DFT results

Formula, System, Functional, Remark, Result
cubic diamond (C), "beryllium–oxygen defect pair (Be_C–O_C), charge -1, spin 1/2, about Cs symmetry, nucleus: C with 3 C at 1.48 to 1.49 Å, with the most spin", HSE, -, A(¹³C) principal value (smallest in magnitude) 85.6 MHz; A(¹³C) principal value (second largest in magnitude) 85.7 MHz; principal ¹³C hyperfine coupling constant of largest magnitude 323 MHz; core polarisation term of the ¹³C isotropic HFCC -94.9 MHz
bare Al(111), "O atom (in O3Ru; bonded to Ru, and to 2 Al of the surface; one of 2 alike) of reacted RuO4 (split into O3Ru (on Al) and O (on Al)), coverage 0.91 per nm²", PBEsol ΔSCF on r2SCAN+rVV10 geometries, "its lab check passed, but had no case like this; other products may be lower", "O 1s binding energy (referenced to the Fermi level, calibrated to one measured line) 530.93 eV"
an As vacancy near the interface of Al2O3 on As-terminated GaAs(001), "9.4 Å into the GaAs from interface 1, the upper As-terminated (001) face of GaAs against Al2O3, at a site bonded to 4 Ga", HSE, one site in one model; this method missed its lab check, "(+1/-1) charge transition level above the VBM of GaAs 0.71 eV; trap level (+1/-1) below EC of GaAs 0.54 eV; trap energy ET − EV for the +1/-1 transition, with respect to the a-Al₂O₃ valence band 4.62 eV; Ec − E(+1/-1), amorphous Al₂O₃ 0.82 eV"
clean β-Ga₂O₃(010) slab, "surface O atom (bonded to 2 Ga, and to Hf of the adsorbate; 0.1 Å below the adsorbate-free surface's top heavy atom) beside the adsorbed product of the step Hf(NMe2)4 → Hf(NMe2)3* + NMe2*, coverage 0.73 per nm²", r2SCAN+rVV10, "the surface is metastable, as it has a lower form; the product may have lower forms", O-Ga bond length (min) 1.83 angstrom; maximum O–Ga bond length 1.98 angstrom; oxygen–hafnium bond distance to the adsorbate 2.11 angstrom
hexagonal La₂O₃, "fluorine-on-oxygen substitution, on the O site with 6 La neighbours at a mean 2.73 Å, net spin 1 μB at charge 0 and 0 μB at charge -1, in a metastable form at charge -1", HISS, from an extrapolated curve; such values missed their lab check, "lattice relaxation energy in charge state -1, starting from the relaxed structure of charge state 0 0.60 eV; Huang–Rhys factor on the q = -1 potential energy surface, starting from the q = 0 structure 17"
gas-phase reaction Sn(CH₃)₂(OH)₂ + H₂O → Sn(CH₃)(OH)₃ + CH₄, -, PBE0-D3(BJ)//ωB97X-D3(BJ), the same calculation in ωB97M-V missed its lab check on activation energies, enthalpy barrier at 298 K with respect to the free reactants on the singlet potential energy surface 116.2 kJ/mol
w-AlN, "magnesium–vacancy defect pair (Mg_Al–V_N), charge -1, spin 1/2, about Cs symmetry, nucleus: Al with 4 N at 1.88 to 1.89 Å, 3.04 Å from the atom with the most spin", PBEsol on HSE06 geometries, -, spin density integrated over the atom's Voronoi cell 0.009 electrons
HF-induced Si–Si bond scission in the silicon model cluster Si(OH)₃–SiH₂F in the aqueous phase, "3 further explicit waters, etchant at 1 mol/L, associative path", ωB97M-V/SMD//B3LYP-D4, this method missed its lab check, "Eel(reactant complex) − Eel(separated reactants) -34.1 kJ/mol; ΔE_elec of TS1 (Si–F formation, 2 H transfers) vs. separated reactants -15.4 kJ/mol; electronic energy of the first intermediate (adduct) relative to the separated reactants -42.8 kJ/mol; electronic energy of transition state 2, where the silicon–silicon bond breaks, relative to infinitely separated reactants 6.0 kJ/mol; electronic energy change from the isolated reactants to the second intermediate (bond cleaved, center bearing a new group) -7.6 kJ/mol; E_rel of TS3 (3 H transfers, electronic energy, zero at isolated reactants) -0.8 kJ/mol"
α-cristobalite SiO2(101) with 4.9 single silanols per nm², "N atom (in C2H7NSSb; bonded to 2 C and Sb; accepting an H bond from O) of the adsorbed product of the step O-Sb(NMe2)2* + H2S → O-Sb(NMe2)(SH)* + HNMe2 (earlier: Sb(NMe2)3 binds at O-H and loses NMe2 as HNMe2), coverage 0.61 per nm²", PBEsol ΔSCF on r2SCAN+rVV10 geometries, "not checked against measurements; the product may have lower forms; less sure, as electrons probably drifted into a level that the hole pulls down", core-level N 1s binding-energy shift (relative to N bonded to 2 C and Sb in gaseous Sb(NMe2)3) 1.04 eV
"bare NiSi(010), in the setting Pnma, whose b is the shortest axis", "C atom (bonded to O and Co) of intact adsorbed CoCp(CO)2, coverage 0.89 per nm²", RPBE ΔSCF on r2SCAN+rVV10 geometries, "its lab check passed, but had no case like this; the thin slab distorts; the surface is metastable, as it has a lower form; partly dissociated, with a bond stretched by over 18%", "C 1s binding energy (referenced to the Fermi level, calibrated to one measured line) 285.71 eV"
"Ca and Si co-doped wurtzite GaN (8.33% and 8.33% of cation sites, respectively)", "(0001) film at +2% biaxial strain, one quasi-random Ga40Ca4Si4N48 cell, uniform polarization reversal through the layered hexagonal structure", DFT-LDA, not checked against measurements, "transition-state energy for polarization switching, relative to the initial polar state 432.1 meV per formula unit; energy of the switched state referenced to the as-built state, dopants staying on the same sites 1.5 meV per formula unit; Ps = ΔP/2 along the c axis 126.9 μC cm⁻²"
gas-phase dissociation PtCl2(tmeda) → PtCl2 + tmeda, tmeda: tetramethylethylenediamine, r2SCAN-D4//ωB97X-D3(BJ), not checked against measurements, bond dissociation energy at 0 K 3.10 eV